Calculated properties

We ran GGA-PBEsol on the (100) surface of rutile CrO2 (P42/mnm) (11.0 Å film) and found that its surface energy is 1.1 J/m2.
When the Ta2Ir2AlSb (110) surface (I-42d) (10.7 Å slab) is calculated with GGA-PBEsol, the surface energy is 2.4 J/m2.
When the ZrNb4Mn5 (110) surface (P4/mmm) (6.5 Å slab) is calculated with HSE (remark: doubtful: it includes the strain energy of another functional's geometry), the surface energy is 1.3 J/m2.
We ran TM on the MgZn2Al2 (100) surface (I4/mmm) (5.8 Å slab) (remark: doubtful: it includes the strain energy of another functional's geometry) and found that its surface energy is 1.3 J/m2.
When the Hf5C4N (110) surface (I4/m) (10.3 Å slab) is calculated with HSE (remark: doubtful: it includes the strain energy of another functional's geometry), the surface energy is 3.0 J/m2.
We ran rev-vdW-DF2 on the ordered NbW0.2Mo0.8 (101) surface (P4/mmm) (6.3 Å slab) (remark: doubtful: it includes the strain energy of another functional's geometry) and found that its surface energy is 3.4 J/m2.
When the (010) surface of HfO2 (hafnium dioxide) (C2/m) (11.8 Å slab) is calculated with r²SCAN, the surface energy is 1.7 J/m2.
We ran LDA on the Ge3C2 (110) surface (Imm2) (11.4 Å slab) (remark: doubtful: it includes the strain energy of another functional's geometry) and found that its surface energy is 1.9 J/m2.
When the CaPdCuGa2 (100) surface (I-4m2) (8.5 Å slab) is calculated with PET-MAD-S 1.6 (machine-learned potential), the surface energy is 1.1 J/m2.
We ran r²SCAN on the InGaB2As4 (010) surface (P1) (9.2 Å slab) and found that its surface energy is 0.5 J/m2.
When the PtPd3 (100) surface (I4/mmm) (7.8 Å slab) is calculated with PET-OMAD-S (machine-learned potential), the surface energy is 1.9 J/m2.
When the Sr4In2Ga (10-11) surface (R-3m) (14.3 Å slab) is calculated with HSE (remark: doubtful: it includes the strain energy of another functional's geometry), the surface energy is 0.6 J/m2.